Calculated properties

the equilibrium of acceptors and holes run on BeTe (F-43m), density: 18, kelvin: 300, masses: electron 1.07 hole 1.39 finished: Fermi level position above the valence band edge at 300 K = 0.12 eV, proportion of dopant charge neutralised by intrinsic point defects = 0.0 %